Calculated properties

[DFT-r2SCAN] CrNdO4Cl (C2/m, no. 12): enthalpy of formation = -2.53 eV atom⁻¹
[DFT-r2SCAN] Ag4Zn2Ga (Cmmm): enthalpy of formation = 0.03 eV atom⁻¹
[r2SCAN+rVV10] C12H10Br2N2Zn (P-1, no. 2): enthalpy of formation = -0.11 eV atom⁻¹
[DFT-r2SCAN] Ga2Au7AgSb2 (I4/mmm, no. 139): enthalpy of formation = -0.04 eV atom⁻¹
[DFT-r2SCAN] CoCeH5 (Cmcm, no. 63): enthalpy of formation = -0.47 eV atom⁻¹
[DFT-r2SCAN] Rh3HfLa2As4 (P-4m2, no. 115): enthalpy of formation = -1.10 eV atom⁻¹
[DFT-r2SCAN] In11NiLa3 (P4/mmm, no. 123): enthalpy of formation = -0.51 eV atom⁻¹
[DFT-r2SCAN] NbTa2Sb (Ama2, no. 40): enthalpy of formation = -0.23 eV atom⁻¹
[DFT-r2SCAN] La8C3N (P6_3mc, no. 186): enthalpy of formation = -0.35 eV atom⁻¹
[r2SCAN+U] Cu9O14Se4Cl6 (P1, no. 1): enthalpy of formation = -0.85 eV atom⁻¹
[DFT-r2SCAN] PuAs (Pm-3m): enthalpy of formation = -1.17 eV atom⁻¹
[DFT-r2SCAN] HfRhZn2 (Pmmn): enthalpy of formation = -0.54 eV atom⁻¹
[DFT-r2SCAN] Zn2NiY8 (C2/m, no. 12): enthalpy of formation = -0.16 eV atom⁻¹
[DFT-r2SCAN] Pd3SrSe4 (Pm-3n, no. 223): enthalpy of formation = -0.82 eV atom⁻¹
[DFT-r2SCAN] La5Zn2Sb (I4/mcm): enthalpy of formation = -0.55 eV atom⁻¹
[DFT-r2SCAN] PtCoTi2 (P4/mmm, no. 123): enthalpy of formation = -0.63 eV atom⁻¹